## a-SiO2 with an OH site density of 4.1 sites/nm², bis(ethylcyclopentadienyl)ruthenium adsorbed on a full inhibitor layer of (3-aminopropyl)triethoxysilane (bound by APTES + H* → SiC7H18NO2* + C2H6O; 1.4 per nm²), surface cell area 1.45 nm², p = 10 Pa
transition-state theory on r2SCAN+rVV10 results
remark: not checked against measurements; one patch of a glass that a learned potential made; the slab has a lower form; with estimated vibrations
log10 of the equilibrium fractional coverage by the intact molecule, ignoring reactions (250 °C): -6.8